Calculated properties

Ru at the Σ11 STGB (boundary plane (113), tilt axis [11̄0]) in fcc Rh, dopant on Rh site, 1.19 dopant atoms/nm² by r2SCAN + Landauer transport (remark: this method missed its lab check on pure metals' clean boundaries; the solute hardly binds there; the solute's site lies off the boundary plane; may not be converged) => added area-specific resistance vs. the undoped boundary 0.014 fΩ m², resistance-area product 0.208 fΩ m², mean electron reflectance 32.9 %, G/A (Landauer) 1.584 ×10¹⁵ S/m²
Zn substituting for Si at the Σ11 (113)[1-10] symmetric tilt grain boundary in fluorite CoSi2, 1.07 solute atoms per nm² by PBEsol + Landauer transport (remark: the same calculation in r2SCAN missed its lab check on pure metals' clean boundaries; may not be converged) => added area-specific resistance vs. the undoped boundary -0.38 fΩ m², resistance-area product 1.49 fΩ m², mean electron reflectance 54.8 %, G/A (Landauer) 0.3667 ×10¹⁵ S/m²
interstitial sulfur impurity in an asymmetric Σ75 coincidence boundary of fcc copper, (3 4̄ 0)/(2 1̄1 10), 52.2°, site 21 of 62, sorted from most to least stable with an ML potential, 1.04 solute atoms nm⁻² by PBEsol + Landauer transport (remark: the same calculation in r2SCAN missed its lab check on pure metals' clean boundaries; the solute changed the boundary's structure) => added area-specific resistance vs. the undoped boundary 0.107 fΩ m², resistance-area product 0.302 fΩ m², mean electron reflectance 26.1 %, G/A (Landauer) 0.8636 ×10¹⁵ S/m²
P-doped Σ9 (114)[11̄0] symmetric tilt grain boundary in bcc Mo, dopant on Mo site, 1.19 dopant atoms/nm² by LAK + Landauer transport (remark: the same calculation in r2SCAN missed its lab check on pure metals' clean boundaries; may not be converged) => added area-specific resistance vs. the undoped boundary -0.064 fΩ m², resistance-area product 0.894 fΩ m², mean electron reflectance 51.5 %, G/A (Landauer) 0.5754 ×10¹⁵ S/m²
S interstitial at the asymmetric 70° (10 6̄ 4̄ 1)/(8 6̄ 2̄ 9̄) grain boundary in hcp Ru, site 69 of 76, sorted from most to least stable with an ML potential, 0.99 solute atoms nm⁻² by LAK + Landauer transport (remark: the same calculation in r2SCAN missed its lab check on pure metals' clean boundaries) => added area-specific resistance vs. the undoped boundary 0.134 fΩ m², resistance-area product 0.899 fΩ m², average reflection probability R for electrons incident from the (10 6̄ 4̄ 1) grain 56.0 %, average reflection probability R for electrons incident from the (8 6̄ 2̄ 9̄) grain 61.3 %, G/A (Landauer) 0.6527 ×10¹⁵ S/m²
Cu occupying the Ru sublattice at the Σ9 (221)[11̄0] symmetric tilt boundary of CsCl-structured RuAl, solute coverage 3.75 atoms/nm² by r2SCAN + Landauer transport (remark: this method missed its lab check on pure metals' clean boundaries; may not be converged) => added area-specific resistance vs. the undoped boundary 0.56 fΩ m², resistance-area product 1.41 fΩ m², mean electron reflectance 66.0 %, G/A (Landauer) 0.4684 ×10¹⁵ S/m²
B on the Si site at the (110) twin boundary in MnP-type NiSi, solute coverage 1.47 atoms/nm² by PBEsol + Landauer transport (remark: the same calculation in r2SCAN missed its lab check on pure metals' clean boundaries; may not be converged) => added area-specific resistance vs. the undoped boundary 0.020 fΩ m², resistance-area product 1.16 fΩ m², mean electron reflectance 41.8 %, G/A (Landauer) 0.3590 ×10¹⁵ S/m²
P substituting for Ni at the Σ5 (210)[001] symmetric tilt grain boundary in CsCl-type NiAl, 1.36 solute atoms per nm² by LAK + Landauer transport (remark: the same calculation in r2SCAN missed its lab check on pure metals' clean boundaries; may not be converged) => added area-specific resistance vs. the undoped boundary 0.218 fΩ m², resistance-area product 1.07 fΩ m², mean electron reflectance 52.0 %, G/A (Landauer) 0.4867 ×10¹⁵ S/m²
F at the Σ11 STGB (boundary plane (113), tilt axis [11̄0]) in fcc Ir, dopant on Ir site, 8.16 dopant atoms/nm² by PBEsol + Landauer transport (remark: the same calculation in r2SCAN missed its lab check on pure metals' clean boundaries; the solute changed the boundary's structure) => added area-specific resistance vs. the undoped boundary 0.521 fΩ m², resistance-area product 0.802 fΩ m², mean electron reflectance 62.2 %, G/A (Landauer) 0.7756 ×10¹⁵ S/m²
P substituting for Al at the (112)[1-10] symmetric tilt grain boundary in θ-CuAl2, 1.21 solute atoms per nm² by r2SCAN + Landauer transport (remark: this method missed its lab check on pure metals' clean boundaries; may include another fault beside the boundary; a lower structure may exist; may not be converged) => added area-specific resistance vs. the undoped boundary 0.108 fΩ m², resistance-area product 0.696 fΩ m², mean electron reflectance 40.9 %, G/A (Landauer) 0.5877 ×10¹⁵ S/m²
N at the asymmetric 82° grain boundary (-1 3 -2)/(-1 0 1) in C54 TiSi2, lowest arrangement found, 4.97 solute atoms per nm², with a the shortest axis and c the longest by r2SCAN + Landauer transport (remark: this method missed its lab check on pure metals' clean boundaries; the solute changed the boundary's structure; a lower structure may exist) => added area-specific resistance vs. the undoped boundary 0.29 fΩ m², resistance-area product 2.30 fΩ m², average reflection probability R for electrons incident from the (1̄ 3 2̄) grain 58.9 %, average reflection probability R for electrons incident from the (1̄ 0 1) grain 59.9 %, G/A (Landauer) 0.2587 ×10¹⁵ S/m²